Compound, System, Theory, Remark, Smallest bond length d(Si–Si) [Å], Si-Si bond length (max) [Å], Si–C bond length to the adsorbate [Å]
bare Si(100) in the p(2×2) buckled-dimer reconstruction, "surface Si atom (bonded to 3 Si, and to C of the adsorbate; 0.2 Å below the adsorbate-free surface's top heavy atom) beside reacted ZnMe2 (split into CH3Zn (on Si) and CH3 (on Si)), surface coverage 0.85 nm⁻²", r²SCAN+rVV10, other products may be lower, 2.37, 2.41, 1.89